Calculated properties

r2SCAN+rVV10 predicts that the (0001) face of silver tin telluride AgSn2Te3 (P-3m1) has a work function φ of 4.9 eV.
an optimally tuned hybrid with spin-orbit coupling predicts that the barium copper oxide BaCu2O2 (I41/amd) has a calculated electronic band gap of 3.0 eV.
DFT-r2SCAN gives the (103) surface of MnCoB (Fmmm) a work function φ of 4.7 eV.
r2SCAN+U predicts that the titanium vanadium tungsten oxide Ti7V16WO32 (I-42m) has a volume per atom of 11 A^3/atom.
DFT-r2SCAN gives Ti6Tl2O (I4/mmm) a calculated electronic band gap of 0.0 eV.
r2SCAN+U predicts that the strontium lead tungsten oxide Sr7PbW16O48 (C2/m) has a bulk modulus B_0 of 98 GPa.
DFT-r2SCAN predicts that Zn4TeSe3 (Pmm2) has an electronic contribution to the dielectric constant from r2SCAN of 6.81.
DFT-HSE06 predicts that Ac2OsO6 (P21/c) has a calculated minimum vertical gap between the valence and conduction bands of 1.45 eV.
DFT-HSE06 predicts that TlSmTe2 (R-3m) (remark: 4f levels left out) has a calculated electronic band gap of 0.9 eV.
HSEsol predicts that TiSn2O4 (P42/mbc) has a net spin moment of 0.0 μB per atom.
DFT-r2SCAN gives the Tb-Ir-Ga compound Tb2Ir3Ga (R-3m) a ΔH_f of -0.9 eV atom⁻¹.
DFT-PBEsol predicts that CaNbN2 (R-3m) has a ΔH_f of -1.3 eV atom⁻¹.